Calculated properties

Within RPBE, near-interface trivalent silicon (two Si back bonds, one O back bond), Al2O3 on Si(001) (0.6 Å into the Si from interface 2, the lower (001) face of Si against Al2O3, total charge 0, reaction: Si• + HF → Si-F + H) (remark: one path at one site in one model; the released atom ends up bonded, not free; an end point may not be fully relaxed; the path dips below its start; not checked against measurements) is found to have an energy of the reaction-path starting point relative to the neutral dangling bond and HF at infinite separation of 0.26 eV.